Calculated properties

When F-segregated Cu(001)/TiN(001) coincidence interface (one solute atom per 0.83 nm², with TiN strained 1.5% and 1.5% to fit a 13:9 surface-cell match at 33.7° rotation) is calculated with r²SCAN (remark: this method missed its lab check; an idealized interface, with no sites tried inside the TiN), the solute-induced change in the work of separation per solute atom in the Rice-Wang model, solute on the Cu side after fracture (negative = embrittling) is -1.02 eV and the change in the Griffith work of interfacial separation due to the solute (solute on the Cu fracture surface) is -0.20 J/m2.
When the second transition state in the aqueous cleavage of the Si-O bond of Si(CH3)(OH)2-OSiH3 (a cluster model of a low-k organosilicate) by water (4 further explicit waters, in pure water, associative path; at this point: Si-O breaks and H transfer) is calculated with B3LYP-D4/C-PCM, the Si–O(leaving group) distance is 1.980 angstrom and the magnitude of the unstable-mode frequency is 546 cm⁻¹.
When decomposition of adsorbed Ir(CH$_2$CHCH$_2$)$_3$ to adsorbed Ir(CH$_2$CHCH$_2$)$_2$ and adsorbed CH$_2$CHCH$_2$ on Ir(211) with 5.5 preadsorbed H atoms per nm² (periodic surface cell of 1.82 square nanometres) is calculated with harmonic transition-state theory on rev-vdW-DF2 (remark: this method missed its lab check on clean surfaces' barriers; may be too fast, as any rise to the separated fragments isn't counted), the 200 °C forward rate constant, log10(k/s⁻¹) is 10.2, the 300 °C forward rate constant, log10(k/s⁻¹) is 10.7 and the 400 °C forward rate constant, log10(k/s⁻¹) is 11.0.
We ran r2SCAN on HSE06 geometries on an aluminum-for-zirconium substitution next to an interstitial fluorine atom ($\mathrm{Al_{Zr}}$–$\mathrm{F_{i}}$) in m-ZrO$_2$ (charge -1, spin 1/2, about C1 symmetry, nucleus: Zr with 8 O at 2.05 to 2.36 Å, 2.23 Å from the atom with the most spin) (remark: this charge is never the stable one) and found that its quadrupolar coupling constant of ⁹¹Zr is 24.0 MHz and its spin-up minus spin-down electron count in the atom's Voronoi cell is -0.014 electrons.
When the recoil ejection of Zn from the surface of a-InGaZnO$_4$ with OH (reconstructed) (Zn recoil perpendicular to and away from the surface, site 1.66 Å below the outermost atom, 4 Zn–O surface bonds, cell area 1.16 nm², 0 K) is calculated with r²SCAN (remark: not checked against measurements; a learned potential made the glass), the E$_{removal}$ (neutral Zn to infinite separation, unrelaxed) is 8.35 eV.
We ran a mean-field microkinetic model on r2SCAN+rVV10//rev-vdW-DF2 (worse than guessing on published processes) on thermal ALD of CoSi2 on Co/Si-terminated CoSi2(110) from Co(CH2CHCH2)(CO)3, then Si3H8 (doses: 10 Pa for 2 s then 100 Pa for 10 s, with 5 s purges) (remark: this model missed its lab check; the model has no sink for the precursor's carbon, so any that stays limits growth; no growth of CoSi2, with solid SiC favoured; that may be false, as this functional puts deposition too far uphill) and found that its net growth per cycle of cobalt at a deposition temperature of 100 °C is 0.00 atoms/nm² and its net growth per cycle of silicon at a deposition temperature of 100 °C is 0.00 atoms/nm².
We ran r²SCAN on a freestanding [100]-oriented nanowire, 1.15 nm in diameter, of PtAl$_2$ (Fm$\bar{3}$m) (36 atoms per unit cell, composition Al$_{24}$Pt$_{12}$) (remark: this method missed its lab check on elements' work functions; partly reconstructed from the ideal cut) and found that its WF is 4.20 eV.
We ran ωB97M-V//r2SCAN+rVV10 on the reaction Hf* + 4 Cl* + 3 NH3(g) → Hf vacancy + HfCl(NH2)3(g) + 3 HCl(g) at a top Hf atom (originally bonded to 4 O and 3 Cl) on chlorinated monoclinic HfO2(-111), with 9.2 Cl per nm² (1.31 nm² cell) (remark: r2SCAN+rVV10 missed its lab check on which materials etch; includes the strain of a crowded layer; may include a rearrangement of the surface) and found that its overall energy of reaction per atom etched is 4.62 eV.
We ran optB88-vdW on rev-vdW-DF2 geometries on an ordered monolayer of the thiol C2H6S (R-SH → RS* + ½ H2, R = ethyl) on unfunctionalized RuAl(110) (Γ = 3.99 molecules nm⁻², 1/cell) (remark: not checked against measurements; r2SCAN+rVV10's magnetism here may be an artefact) and found that its energy of reaction per attached molecule starting from the unfunctionalised substrate and the gas (negative if downhill) is -2.23 eV.
We ran r²SCAN on InGaZnO4 (R3m) with La on 11.1% of the Zn sites (1.4×10²¹ cm⁻³) (crystal with Ga and Zn in separate layers, periodic array of neutral dopants, at the undoped r2SCAN lattice, no spin-orbit coupling) (remark: not checked against measurements) and found that its impurity potential seen by electrons 1.51 eV from E$_C$ at a crystal momentum transfer of 0.73 Å⁻¹ (rms matrix element × V$_{cell}$) is 12 eV Å³.
When diffusion of the pair of substitutional Ni and a vacancy on Al sites along the (112)[1-10] symmetric tilt grain boundary in θ-CuAl2 is calculated with r²SCAN (remark: not checked against measurements; the defect's lowest form includes an antisite, and might come apart), the energy change on moving the defect from bulk CuAl$_2$ to the boundary (negative if energetically favourable) is -2.12 eV.
We ran HSE06 on r2SCAN geometries on an O vacancy holding one H (charge 0; as H on metal; the missing O was bonded to 1 In, 2 Ga and 1 Zn; nearest metals Ga at 1.8 Å, In at 1.9 Å, Zn at 2.6 Å, Ga at 2.6 Å and In at 3.6 Å) in a-In–Ga–Zn–O with cation ratio In:Ga:Zn = 1:2:1 (remark: not checked against measurements; a learned potential made the glass; this form is never the stable one in HSE06) and found that its standard deviation σ of the entire In, Ga and H hyperfine pattern in ESR is 138.2 mT, its RMS field spread σ$_B$ of the whole In, Ga and H EPR hyperfine pattern about its center of gravity (largest single-nucleus contribution excluded) is 67.9 mT and its participation ratio (PR) of the spin density as a fraction of a roughly 170-atom cell is 0.043.